Computed values

Formula	Case	Theory	Result
antipolar orthorhombic (Pbca) Hf0.5Zr0.5O2 with Ce on 6.25% of the cation sites	clamped to the polar phase's (001) plane at -3% biaxial strain, in its own lowest orientation, one quasi-random Hf15Zr15Ce2O64 cell	r2SCAN+rVV10	effective CN of Ce 6.7; average bond length lav of Ce 2.254 Å; effective CN of Hf 6.8; average bond length lav of Hf 2.131 Å; effective CN of Zr 6.8; average bond length lav of Zr 2.144 Å
monoclinic P21/c HfO₂ doped with 6.25% Ce on the cation sites	film constrained in plane to the (111) net of the polar phase, biaxially strained by +2%, own lowest-energy orientation, alloy modeled by one Hf₃₀Ce₂O₆₄ SQS	r2SCAN+rVV10	effective CN of Ce 6.6; average bond length lav of Ce 2.247 Å; effective CN of Hf 6.7; average bond length lav of Hf 2.128 Å; effective CN of O 3.4; average bond length lav of O 2.130 Å
Ce-doped t-ZrO₂ (P42/nmc, 6.25% Ce on cation sites)	film constrained in plane to the (001) net of the polar phase, biaxially strained by -2%, own lowest-energy orientation, alloy modeled by one Zr₃₀Ce₂O₆₄ SQS	r2SCAN+rVV10	effective CN of Ce 7.7; average bond length lav of Ce 2.282 Å; effective CN of Zr 6.9; average bond length lav of Zr 2.153 Å; effective CN of O 3.5; average bond length lav of O 2.160 Å